| formula | symmetry | case | method | remark | result |
|---|---|---|---|---|---|
| 4H-SiC | - | nearest-neighbor O_i–Be_Si pair, 4H polytype, charge -2, Cs symmetry, local vibrational mode: the 2nd highest of 5, mostly of atoms other than the defect's O and Be | r2SCAN | - | fraction of the mode's kinetic energy on a C atom 1.87 Å from the defect's Be atom 0.72; mode KE fraction on one nearby Si 0.11; KE(defect Be)/KE(mode) 0.03 |
| ferroelectric orthorhombic HfO2 | - | nearest-neighbor Ta_Hf–C_O pair, charge -1, at a 4-fold site of O, C1 symmetry, local vibrational mode: the only one, mainly a stretch of Ta-C | r2SCAN | - | KE(defect C)/KE(mode) 0.87 |
| c-Si | - | nearest-neighbor N_Si–Bi_Si pair, charge 0, C3v symmetry, local vibrational mode: the only one, 2-fold degenerate | r2SCAN | - | KE(defect N)/KE(mode) 0.78; squared amplitude of the normalized mass-weighted eigenvector on a Si atom 1.84 Å from the defect N, largest of 3 such values 0.07; kinetic energy fraction of the mode localized on the 2nd largest contributor of the 3 Si neighbors at 1.84 Å from the defect N 0.07; 3rd highest kinetic energy distribution (KED) fraction among the 3 silicon atoms 1.84 Å from the defect's nitrogen 0.06 |
| alpha-quartz SiO2 | P3221 | interstitial H, charge -1, C1 symmetry, local vibrational mode: the 3rd highest of 3, in a phonon gap | r2SCAN | - | KE(defect H)/KE(mode) 0.39; fraction of the mode's kinetic energy on a nearby O atom (larger contribution of 2 such atoms) 0.22; normalised kinetic energy distribution (KED) weight of the O atom contributing less to the mode out of 2 nearby 0.12; mode KE fraction on one nearby Si 0.11; fraction of the mode's kinetic energy on a Si atom 1.51 Å from the defect's H atom 0.03; vibration angle of the defect's H atom with respect to the c-axis 74 ° |
| wurtzite GaN | - | nearest-neighbor H_i–V_N pair, charge +2, C3v symmetry, local vibrational mode: the 2nd highest of 2 | r2SCAN | the H fills the vacancy; may lie within the host's longitudinal optical band | KE(defect H)/KE(mode) 0.53; fraction of the mode's kinetic energy on a nearby N atom (larger contribution of 2 such atoms) 0.07; normalised kinetic energy distribution (KED) weight of the N atom contributing less to the mode out of 2 nearby 0.02; vibration angle of the defect's H atom with respect to the c-axis 9 ° |
| beta-Si3N4 | - | nearest-neighbor P_Si–C_Si pair, charge -3, C1 symmetry, local vibrational mode: the 4th highest of 5 found about its light atoms, in a phonon gap | r2SCAN | the defect has a further local mode, which wasn't calculated; further local modes may be missing; may lie within the host's longitudinal optical band | normalized kinetic energy distribution (KED) weight in the mode for a neighboring N atom 1.54 Å away from the defect's C 0.31; KE(defect C)/KE(mode) 0.12; fraction of the mode's kinetic energy on a nearby Si atom (larger contribution of 2 such atoms) 0.09; normalised kinetic energy distribution (KED) weight of the Si atom contributing less to the mode out of 2 nearby 0.08; mode KE fraction on one nearby N 0.07; KE(defect P)/KE(mode) 0.05 |